DFT results

When C on O's site next to S on O's site in monoclinic HfO2 in P21/c (charge -1, spin 1/2, on the O site with 4 Hf at a mean 2.20 Å and the O site with 3 Hf at a mean 2.08 Å, about C1 symmetry, nucleus: Hf with 6 O at 2.10 to 2.23 Å, 1 C at 2.20 Å and 1 S at 3.02 Å, 2.2 Å from the atom with the most spin) is calculated with PBEsol on HSE06 geometries (remark: this charge is never the stable one), the spin density integrated over the atom's Voronoi cell is 0.005 electrons.

We ran r2SCAN on HSE06 geometries on the Ir$_\text{Si}$ defect in 4H-carborundum in P6$_{3}$mc (4H polytype, charge 0, spin 1/2, on the hexagonal site of Si, about Cs symmetry, nucleus: C with 3 Si at 1.86 to 1.90 Å and 1 Ir at 1.99 Å, 1.99 Å from the atom with the most spin, mean of 2 alike) and found that its spin density integrated over the atom's Voronoi cell is 0.053 electrons.